Computed values

compound, space group, system, method, result, expt.
stannite Cu2HgSe4Sn, -, -, r²SCAN, calculated bandgap energy 0.00 eV, band gap = 0.17 eV (tetragonal)
MoO6Sc2, #150, temperature: 300, r²SCAN, c-axis lattice thermal conductivity at room temperature from the Boltzmann transport equation with r2SCAN 3.36 W/(m·K), -